## β-gallium(II) sulfide, neutral gallium interstitial (Gaᵢ), Ga-rich limit, 32-atom supercell
PET-OMat-S (machine-learned potential) results
remark: doubtful: it includes the strain energy of another functional's geometry
formation energy E_f: 1.4 eV

## ordered In₀.₅Al₀.₅P (P-4m2), neutral phosphorus vacancy defect (Vac_P), 32-atom supercell, referenced to the pure elements
PBEsol results
formation energy E_f: 3.3 eV

## (010) CN₂Nb₂W surface (Amm2), 8.8 Å thick layer
PBE results
density of states within about 0.2 eV of the Fermi energy: 0.471 states/eV per atom

## (11-20) alpha-germanium telluride surface (R3m), 10.4 Å thick layer
PBEsol results
EA: 4.3 eV
measured: GeTe (R3m): electron affinity = 4.2 eV (2e+20 carriers per cm³, from Al-Al2O3-GeTe junction, tunnelling)

## MoSeTe (P6₃mc)
LDA results
bulk modulus B0: 52 GPa

## (11-20) Fe₃Mn surface (P-6m2), 6.1 Å thick layer
LDA results
remark: doubtful: it includes the strain energy of another functional's geometry
E_surf: 4.7 J/m^2

## ruthenium diboride (RuB₂) (Pmmn), (100)-oriented surface, 4.3 Å thick layer
rVV10 results
remark: doubtful
density of states within about 0.2 eV of the Fermi energy: 0.455 states/eV per atom

## WMo2Si6 (Immm)
PBE results
density of states within about 0.2 eV of the Fermi energy: 0.082 states/eV per atom